{"formula": "Cd4BeSe5", "sg": "I-4", "xc": "r²SCAN's bands fitted to HSE06's (with spin-orbit coupling)", "band gap of the bands used, in HSE06 with spin-orbit coupling [eV]": 1.79}